Within revTPSS, Cd1 Mg3 Se3 Te1 (space group R3m) is found to have a formation energy of -1.02 eV per atom.
Within MACE-MPA-0+D3(BJ) (machine-learned potential), Ag1 Na1 Rb2 Se4 Ti1 (space group C222) is found to have a formation energy of -1.05 eV per atom.
Within r2SCAN, Hf1 N2 Ti1 (space group Pmma) is found to have a formation energy of -1.81 eV per atom.
Within HSE06, Mn1 Se4 Zn3 (space group P-43m) is found to have a formation energy of -0.79 eV per atom.
Within LAK, Al2O3 (aluminum oxide) (space group R3m) is found to have a formation energy of -3.24 eV per atom. Experiment gives Al2O3 (χ) a formation enthalpy of -397 kcal/mol (298 K).
Br1 Cl5 Cs1 Si1 Tl1 (space group Imm2) was studied in r2SCAN, where its formation energy equals -1.48 eV per atom.
Co3 Ta2 V1 (space group R-3m) was studied in HSE06, where its formation energy equals 0.05 eV per atom.
In2GaSe3 (space group C2/m) was studied in HSE06+D3(BJ), where its formation energy equals -0.60 eV per atom.
Within r2SCAN+SOC, Cs1 P1 S1 Se2 (space group Immm) is found to have a formation energy of -0.74 eV per atom.
IrNiCu (space group P3m1) was studied in PBEsol, where its formation energy equals 0.08 eV per atom.
Within AM05, ZnSiP2 (zinc silicon phosphide) (space group Pna21) (remark: doubtful: it includes the strain energy of another functional's geometry) is found to have a formation energy of -0.31 eV per atom. As measured, ZnSiP2 (I-42d) has a formation enthalpy of -123.9 kJ/mol.
Cs2SnCl3Br (space group I4mm) was studied in AM05, where its formation energy equals -1.54 eV per atom.
Ca1 Cu2 Pt3 (space group P6/mmm) was studied in LDA, where its formation energy equals -0.47 eV per atom.
V2B (space group I4/mcm) was studied in HSE06, where its formation energy equals -0.68 eV per atom.
Hg1 Se2 Zn1 (space group P3m1) was studied in LDA (remark: doubtful: it includes the strain energy of another functional's geometry), where its formation energy equals -0.37 eV per atom.
Mo4 Ta1 Ti3 (space group Pmmm) was studied in WC (remark: doubtful: it includes the strain energy of another functional's geometry), where its formation energy equals -0.08 eV per atom.
Within PET-MAD-S 1.6 (machine-learned potential), Ga1 In3 P1 Sb3 (space group R3m) is found to have a formation energy of -0.23 eV per atom.
Na1 S1 Se1 Y1 (space group Cmmm) was studied in PBEsol, where its formation energy equals -1.69 eV per atom.
Mo1 Ta1 (space group Cmme) was studied in MS-PBEl, where its formation energy equals -0.08 eV per atom.
Within PBEsol, In1 O4 W1 (space group Cmmm) is found to have a formation energy of -1.85 eV per atom.
Within LDA, CsSiTe3 (space group P-1) (remark: doubtful: it relaxed to a cell whose proportions differ from the given one's by over 8%) is found to have a formation energy of -0.45 eV per atom.
Within PBEsol, Pt1 Se4 Sn1 (space group Imma) is found to have a formation energy of -0.38 eV per atom.
Ca2 Mg1 N1 P1 (space group P4/mmm) was studied in vdW-DF, where its formation energy equals -1.16 eV per atom.
Within r2SCAN, Al1 Ca3 In2 (space group P4/mmm) is found to have a formation energy of -0.45 eV per atom.
Within LDA, Cl8 Ge3 Si1 (space group Pm) is found to have a formation energy of -0.96 eV per atom.
Zr3S2Se4 (space group P-3m1) was studied in HSE06+D3(BJ), where its formation energy equals -1.65 eV per atom.
Ge1 La1 Zn3 (space group I4mm) was studied in PBEsol, where its formation energy equals -0.50 eV per atom.
Ni2 Y1 Zn4 (space group I4/mmm) was studied in AM05, where its formation energy equals -0.30 eV per atom.
B4 Co1 Ni5 Sc2 (space group Cmmm) was studied in PBEsol, where its formation energy equals -0.57 eV per atom.
Within r2SCAN+rVV10, WTaNbMo3 (space group Cmm2) is found to have a formation energy of -0.07 eV per atom.
Ge1 N4 O2 Si3 (space group P1) was studied in SevenNet-0 (machine-learned potential), where its formation energy equals -1.41 eV per atom.
Ba1 Li2 S2 (space group I4/mmm) was studied in BEEF-vdW, where its formation energy equals -1.73 eV per atom.